[r2SCAN + T-matrix and Boltzmann transport] zinc blende GeSi, vacancy on Ge's site, ordered model, q = +2, n_def = 1×10²⁰ cm⁻³, without phonon-carrier scattering (remark: this method missed its lab check on dopants that give free carriers; the real, disordered material conducts heat much less well; a lower structure may have been missed; this charge state may not be the stable one; rough, as an atom is too loosely held to be harmonic; sensitive to a small gap between the defect's levels): reduction of the lattice thermal conductivity at 300 K = 82 %, added thermal resistivity at 300 K = 35 m K/kW
[PBEsol (partly with r2SCAN force constants) + T-matrix and Boltzmann transport] corundum-type Ga2O3, Ti(Ga), direction-averaged, q = +1, n_def = 1e20 cm⁻³, carrier-phonon scattering not included (remark: the same calculation in r2SCAN missed its lab check on dopants that give free carriers; the defect's scattering is probably a little low): reduction of the lattice thermal conductivity at 300 K = 3.4 %, added thermal resistivity at 300 K = 2.3 m K/kW
[r2SCAN + T-matrix and Boltzmann transport] wurtzite AlN (P63mc), vacancy on N's site, charge +1, no free-carrier scattering, 1e20 defects/cm³, averaged over directions (remark: this method missed its lab check on dopants that give free carriers; the defect's scattering is probably a little low; a lower structure may have been missed; this charge state may not be the stable one): reduction of the lattice thermal conductivity at 300 K = 47 %, added thermal resistivity at 300 K = 2.5 m K/kW
[PBEsol (partly with r2SCAN force constants) + T-matrix and Boltzmann transport] 3C-SiC (F-43m, #216), Cr(Si), net charge +2 per defect, number density 1 x 10^20/cm^3, scattering by free charge carriers excluded (remark: the same calculation in r2SCAN missed its lab check on dopants that give free carriers; the defect's scattering is probably a little low; may not be converged in the phonon mesh; from a small supercell, whose images affect the defect strongly): reduction of the lattice thermal conductivity at 300 K = 47 %, added thermal resistivity at 300 K = 1.8 m K/kW
[PBEsol (partly with r2SCAN force constants) + T-matrix and Boltzmann transport] alpha-Al2O3, Fe(i), direction-averaged, q = +2, n_def = 1e20 cm⁻³, carrier-phonon scattering not included (remark: the same calculation in r2SCAN missed its lab check on dopants that give free carriers; the defect's scattering is probably a little low): reduction of the lattice thermal conductivity at 300 K = 21 %, added thermal resistivity at 300 K = 7.3 m K/kW
[PBEsol (partly with r2SCAN force constants) + T-matrix and Boltzmann transport] diamond-cubic Ge (Fd-3m), Pb on Ge's site, neutral, 1e20 defects/cm³ (remark: the same calculation in r2SCAN missed its lab check; the host's gap nearly or wholly closes in this functional): reduction of the lattice thermal conductivity at 300 K = 39 %, added thermal resistivity at 300 K = 13 m K/kW
[r2SCAN + T-matrix and Boltzmann transport] zinc-blende BP (F-43m), W on B's site, charge -1, no free-carrier scattering, 1e20 defects/cm³ (remark: this method missed its lab check on dopants that give free carriers): reduction of the lattice thermal conductivity at 300 K = 77 %, added thermal resistivity at 300 K = 7.0 m K/kW
[r2SCAN + T-matrix and Boltzmann transport] diamond cubic Si (Fd-3m), Zn on Si's site, neutral, 2 unpaired electrons, 1e20 defects/cm³ (remark: this method missed its lab check; leaves out scattering by the defect's spin or reorientation; rough, as its electronic state depends on the k-points; sensitive to a small gap between the defect's levels): reduction of the lattice thermal conductivity at 300 K = 57 %, added thermal resistivity at 300 K = 8.2 m K/kW
[HSE06 (partly with r2SCAN force constants) + T-matrix and Boltzmann transport] cubic C (Fd-3m, #227), Ni(C), charge state +1, 1 unpaired electron, free-carrier scattering neglected, defect concentration 1 × 10²⁰ cm⁻³ (remark: the same calculation in r2SCAN missed its lab check on dopants that give free carriers; leaves out scattering by the defect's spin or reorientation; rough, as its spin state depends on the k-points; rough, as a distortion around the defect is nearly unstable): reduction of the lattice thermal conductivity at 300 K = 88 %, added thermal resistivity at 300 K = 2.8 m K/kW
[HSE06 (partly with r2SCAN force constants) + T-matrix and Boltzmann transport] rhombohedral Ga1 In1 O4 Zn1 (R3m, #160), Ta(In), ordered cell, q = +2, no phonon-electron scattering, n_def = 1e20 cm⁻³, isotropic average (remark: the same calculation in r2SCAN missed its lab check on dopants that give free carriers; the defect's scattering is probably a little low; the real, disordered material conducts heat much less well; probably a little high, from the phonon mesh): reduction of the lattice thermal conductivity at 300 K = 20 %, added thermal resistivity at 300 K = 10 m K/kW
[PBEsol (partly with r2SCAN force constants) + T-matrix and Boltzmann transport] rutile SnO2, Y(Sn), direction-averaged, q = -1, n_def = 1e20 cm⁻³, carrier-phonon scattering not included (remark: the same calculation in r2SCAN missed its lab check on dopants that give free carriers; the defect's scattering is probably a little low): reduction of the lattice thermal conductivity at 300 K = 14 %, added thermal resistivity at 300 K = 4.1 m K/kW
[PBEsol (partly with r2SCAN force constants) + T-matrix and Boltzmann transport] zinc-blende AlAs (F-43m), Si on Al's site, charge +1, no free-carrier scattering, 1e20 defects/cm³ (remark: the same calculation in r2SCAN missed its lab check on dopants that give free carriers; the defect's scattering is probably a little low): reduction of the lattice thermal conductivity at 300 K = 19 %, added thermal resistivity at 300 K = 3.3 m K/kW
[PBEsol (partly with r2SCAN force constants) + T-matrix and Boltzmann transport] sphalerite ZnSe, zinc-site boron, q = +1, defect density 1×10²⁰ cm⁻³, without phonon-carrier scattering (remark: the same calculation in r2SCAN missed its lab check on dopants that give free carriers; the defect's scattering is probably a little low): reduction of the lattice thermal conductivity at 300 K = 19 %, added thermal resistivity at 300 K = 13 m K/kW
[PBEsol (partly with r2SCAN force constants) + T-matrix and Boltzmann transport] wurtzite BeO, Ga(Be), direction-averaged, q = +1, n_def = 1e20 cm⁻³, carrier-phonon scattering not included (remark: the same calculation in r2SCAN missed its lab check on dopants that give free carriers; the defect's scattering is probably a little low): reduction of the lattice thermal conductivity at 300 K = 51 %, added thermal resistivity at 300 K = 2.8 m K/kW
[PBEsol (partly with r2SCAN force constants) + T-matrix and Boltzmann transport] MgO (Fm-3m), Cd on Mg's site, neutral, 1e20 defects/cm³ (remark: the same calculation in r2SCAN missed its lab check): reduction of the lattice thermal conductivity at 300 K = 24 %, added thermal resistivity at 300 K = 5.8 m K/kW
[r2SCAN + T-matrix and Boltzmann transport] In1 P1, vacancy on In's site, net charge -3 per defect, number density 1 x 10^20/cm^3, scattering by free charge carriers excluded (remark: this method missed its lab check on dopants that give free carriers; the defect's scattering is probably a little low; the change in the bonds probably reaches beyond the atoms calculated; a lower structure may have been missed; this charge state may not be the stable one): reduction of the lattice thermal conductivity at 300 K = 76 %, added thermal resistivity at 300 K = 48 m K/kW
[PBEsol (partly with r2SCAN force constants) + T-matrix and Boltzmann transport] Al1 Sb1, Ge(Al), net charge +1 per defect, number density 1 x 10^20/cm^3, scattering by free charge carriers excluded (remark: the same calculation in r2SCAN missed its lab check on dopants that give free carriers; the defect's scattering is probably a little low): reduction of the lattice thermal conductivity at 300 K = 22 %, added thermal resistivity at 300 K = 6.7 m K/kW
[r2SCAN + T-matrix and Boltzmann transport] c-BN, As(i), net charge +3 per defect, number density 1 x 10^20/cm^3, scattering by free charge carriers excluded (remark: this method missed its lab check on dopants that give free carriers; the defect's scattering is probably a little low): reduction of the lattice thermal conductivity at 300 K = 73 %, added thermal resistivity at 300 K = 3.3 m K/kW
[HSE06 (partly with r2SCAN force constants) + T-matrix and Boltzmann transport] Ga1 N1, Mg(Ga), direction-averaged, q = -1, n_def = 1e20 cm⁻³, carrier-phonon scattering not included (remark: the same calculation in r2SCAN missed its lab check on dopants that give free carriers; the defect's scattering is probably a little low): reduction of the lattice thermal conductivity at 300 K = 29 %, added thermal resistivity at 300 K = 1.7 m K/kW
[r2SCAN + T-matrix and Boltzmann transport] As1 Ga1, vacancy on As's site, net charge +3 per defect, number density 1 x 10^20/cm^3, scattering by free charge carriers excluded (remark: this method missed its lab check on dopants that give free carriers; the defect's scattering is probably a little low; a lower structure may have been missed; this charge state may not be the stable one): reduction of the lattice thermal conductivity at 300 K = 63 %, added thermal resistivity at 300 K = 40 m K/kW